Calculated properties

| formula | symmetry | system | method | result |
|---|---|---|---|---|
| Mg$_{2}$ScBiO$_{6}$ | R3, rhombohedral | Y$_\text{Sc}$ defect, 1 in 7 | hybrid DFT (HSE06) | theoretical widest gap near the Fermi level 3.527 eV; theoretical gap between filled and empty levels 3.527 eV |
| Pt$_{3}$Te$_{2}$Se | R32, rhombohedral | - | hybrid DFT (HSE06) | density of states within about 0.4 eV of the Fermi level 0.448 states/eV per atom |